Computed values

With r²SCAN+rVV10, we obtain for a free-standing (101) film of 6 cation layers cut from anatase (I41/amd) TiO2 (2×1 cell, bare, doped with 1 Al for Ti and 1 interstitial H per 39 Å² cell, dopants in the outermost cation layer) (remark: not checked against measurements) an average effective coordination number of Al of 4.9, a mean Al bond distance of 1.858 Å, a mean QTAIM charge of Al of 2.51 e, a shortest interatomic distance between Al and H of 2.42 Å and a mean change of the bond vectors well away from the dopants of 0.01 Å.
Calculations on an isolated slab with 6 metal-atom layers built from bulk ferroelectric Pca21 ZrO2 in the (111) orientation (polar axis c, 1×2 cell, with 2 × (OH⁻ added on the positive face and H⁺ added on the negative face), doped with 2 Al for Zr and 1 O vacancy per 92 Å² cell, dopants in the outermost cation layer at the polarization's negative face) with r²SCAN+rVV10 (remark: not checked against measurements; includes a lasting rearrangement of the host) yield an average effective coordination number of Al of 4.4, a mean Al bond distance of 1.836 Å, a mean QTAIM charge of Al of 2.49 e, a min. Al–Al pair distance of 3.07 Å, a separation of the closest Al–V_O pair of 2.54 Å and a mean change of the bond vectors well away from the dopants of 0.00 Å.